crystal & space group & system & method & remark & result \\
\hline
YZr₂Pt₉ & P4/mmm & Hf_Zr, 1/4 substitution & DFT-HSE06 & - & DOS within ~0.4 eV of EF 0.284 states/eV per atom \\
LaMo11Ir4 & Immm & close pair & MS1 & doubtful: the cell's symmetry or starting geometry may have kept it from a lower structure & DOS within ~0.4 eV of EF 1.102 states/eV per atom \\
ZrFe₁₀Si₂ & C2/m & neutral Nᵢ, simulation box of 26 atoms & DFT-r2SCAN & - & DOS within ~0.4 eV of EF 0.540 states/eV per atom; spin polarisation near the Fermi level -15.44 %; net magnetic moment of the simulation cell (spin only) 46.72 Bohr magnetons; largest local magnetic moment (spin contribution) 2.829 Bohr magnetons \\
antiperovskite Ni₃InN & - & - & r2SCAN+SOC & - & DOS within ~0.4 eV of EF 0.392 states/eV per atom \\